Simulation summary

* A15 Mo3Ga in Pm-3n, neutral Mo vacancy, 32-atom cell, Ga-rich: GGA-PBE formation energy 2.7 eV
* ordered Sn0.125Si0.375Ge0.5 in Pmm2, #25, neutral Si vacancy (VSi) (site 2 of 2), 32-atom supercell, referenced to the pure elements: PET-MAD-S 1.6 (machine-learned potential) formation energy 2.6 eV
* In3Ga2Al3N8 in P3m1, neutral N vacancy (next to 1 Ga and 3 In), 48-atom cell, from the pure elements: PET-OMat-S (machine-learned potential) formation energy 0.7 eV
* TiMnO3-II, neutral Mn vacancy (VMn), 40-atom supercell, referenced to the pure elements: LAK (remark: doubtful: it includes the strain energy of another functional's geometry) formation energy 2.8 eV
* Si2CGe in R3m, neutral C-on-Si antisite (next to 1 C), 28-atom cell, from the pure elements: GGA-PBEsol formation energy 0.0 eV
* MoSeTe in P-6m2, #187, neutral Te-on-Mo antisite (TeMo) (next to 6 Se), 24-atom supercell, referenced to the pure elements: r²SCAN+rVV10 (remark: doubtful: it includes the strain energy of another functional's geometry) formation energy 4.8 eV
* SnGe9 in R3m, neutral Sn-on-Ge antisite (site 3 of 9), 30-atom cell, Sn-rich: DFT-LDA (remark: doubtful: it includes the strain energy of another functional's geometry) formation energy 0.0 eV
* cobalt nickel silicide CoNiSi4 in P4/mmm, #123, neutral Co-on-Ni antisite (CoNi), 24-atom supercell, referenced to the pure elements: PET-OMat-S (machine-learned potential) formation energy -0.2 eV
* scandium indium aluminum nitride ScInAl2N4 in P3m1, #156, neutral Sc vacancy (VSc), 32-atom supercell, referenced to the pure elements: r²SCAN formation energy 9.7 eV
* CdHgSTe in P3m1, neutral Cd-on-Te antisite, under +0.8% of biaxial strain in the (0001) plane (on the ordered crystal's own axes), 36-atom cell, from the pure elements: PET-OMat-S (machine-learned potential) formation energy 1.6 eV
* indium gallium oxide InGaO3 in R32, #155, neutral In vacancy (VIn), 40-atom supercell, referenced to the pure elements: MACE-MPA-0+D3(BJ) (machine-learned potential) formation energy 7.5 eV
* rock-salt CaSe, neutral interstitial Li (Li_i), 32-atom supercell, Se-rich conditions: SevenNet-l3i5 (machine-learned potential) formation energy -0.2 eV